{"formula": "diamond (carbon)", "case": "substitutional strontium (SrC), q = +1, S = 3/2, without phonon–carrier scattering, n_def = 1×10²⁰ cm⁻³", "xc": "PBEsol (partly with r²SCAN force constants) + T-matrix and Boltzmann transport", "remark": "the same calculation in r2SCAN missed its lab check on dopants that give free carriers; leaves out scattering by the defect's spin or reorientation; from a small supercell, whose images affect the defect strongly", "lattice thermal conductivity reduction at 300 K [%]": 83, "Δ(1/κ) at 300 K [m K/kW]": 2.1}
{"formula": "monoclinic hafnium dioxide", "sg": "P21/c", "case": "phosphorus incorporated on the oxygen sublattice (PO), P displaced from the 3-coordinated O site on relaxation, 1×10²⁰ defects per cm³ of charge -1, orientation average, excluding phonon scattering by free carriers", "xc": "PBEsol (partly with r²SCAN force constants) + T-matrix and Boltzmann transport", "remark": "the same calculation in r2SCAN missed its lab check on dopants that give free carriers; the defect's scattering is probably a little low; the host's anharmonic force constants fit less well than usual", "lattice thermal conductivity reduction at 300 K [%]": 23, "Δ(1/κ) at 300 K [m K/kW]": 23}
{"formula": "4H-silicon carbide", "case": "chromium incorporated on the carbon sublattice (CrC), 1 × 10²⁰ cm⁻³ neutral defects at C k sites of the 4H polytype, 2 unpaired electrons each, off-site Cr after relaxation (similar to a vacancy–interstitial pair), isotropic average", "xc": "r²SCAN + T-matrix and Boltzmann transport", "remark": "this method missed its lab check; leaves out scattering by the defect's spin or reorientation", "lattice thermal conductivity reduction at 300 K [%]": 62, "Δ(1/κ) at 300 K [m K/kW]": 3.9}
{"formula": "rutile SnO2", "sg": "P42/mnm", "case": "Al on Sn's site, neutral, 1 unpaired electron, 1e20 defects/cm³, averaged over directions", "xc": "r²SCAN + T-matrix and Boltzmann transport", "remark": "this method missed its lab check; leaves out scattering by the defect's spin or reorientation; sensitive to a small gap between the defect's levels", "lattice thermal conductivity reduction at 300 K [%]": 32, "Δ(1/κ) at 300 K [m K/kW]": 9.8}